## InCaO₂Cl (C2/m)
HSE12s results
computed widest gap near the Fermi level: 4.596 eV
computed gap between filled and empty levels: 4.596 eV

## Ir₃Ta (R3̄m), Ta-site Zr (ZrTa) (site 1 of 2), 1-in-12 replacement
GGA-PBEsol results
substitution energy: -0.09 eV

## (100) CdPb₂S₃ surface (Imm2), 6.3-Å-thick slab
r²SCAN results
surface energy: 0.64 J/m²

## K2NiF4-type Ca2SiO4 (I4/mmm), (001) surface, 17.4 Å film
r²SCAN results
ionization potential: 4.07 eV